First-principles data

- N DB with two Si back bonds and one Ga back bond near the Si$_3$N$_4$/Al$_{0.25}$Ga$_{0.75}$N interfaces on the polar faces, 1.3 Å into the amorphous Si3N4 from interface 1, the metal face, (0001), of Al0.25Ga0.75N against Si3N4: r2SCAN (remark: one site in one model; shallow levels aren't counted; the carrier is trapped on other atoms nearby) equilibrium charge state with E$_F$ = E$_{VBM}$ of Al$_{0.25}$Ga$_{0.75}$N 1 e, stable defect charge state at E$_F$ = E$_C$ of Al$_{0.25}$Ga$_{0.75}$N -1 e